MACE-MPA-0 (machine-learned potential) gives La2YLuO6 (space group Cm, monoclinic) (remark: doubtful: the cell and its end members may not have kept one structure) an energy of mixing from La3LuO6 and Y3LuO6 in the Cm structure of 15.06 meV/atom.